First-principles data

α-cristobalite SiO₂(101) with a single-silanol density of 4.9 nm⁻², band of the bend of OH bonded to Hf and Si (one mode per cell) at the reacting site after the step O-HfBr3* + H2O → O-HfBr2(OH)* + HBr (earlier: HfBr4 binds at O-H and loses Br as HBr), computational cell 1.6 nm² in area by r2SCAN+rVV10 (remark: not checked against measurements; the product may have lower forms) -> out-of-plane IR intensity per cell 21 km/mol